HSE predicts that Ba2Sr3Ge2N6 [#15] has a formation energy from the elements of -0.63 eV per atom.

r²SCAN predicts that the ZrNb9 (310) surface [#83] has a vacuum work function of 4.52 eV.

HSE gives ordered Hg0.25Zn0.75S [#215] a calculated energy gap of 2.43 eV.

HSE gives Sr6SnO8 [#225] a calculated energy gap of 3.98 eV.